InAl4As2Sb3 (Cm), -2% uniaxial strain along [010] by HSE -> volume per atom 27.3 A^3/atom